Calculated properties

According to r²SCAN, an O atom (bonded to 2 Ga and 1 Zn; to 3 Ga and 1 Zn without the defect; 3.29 Å from the defect) at interstitial H (charge -1; as H on metal; nearest metals Zn at 1.6 Å, Ga at 1.7 Å, Ga at 3.2 Å, Ga at 3.5 Å and Zn at 3.6 Å) in amorphous In-Ga-Zn oxide (In:Ga:Zn = 2:3:1) (remark: not checked against measurements; a learned potential made the glass; usually not the lowest form at this charge; without the cell's charged background, about 0.2 eV higher per unit of positive charge; with the core hole its sign may differ) has an O 1s binding energy shift without final-state effects, relative to the O average in the defect-free film of 0.23 eV and an initial-state oxygen 1s core-electron binding energy minus that of the same atom without the defect of -0.47 eV.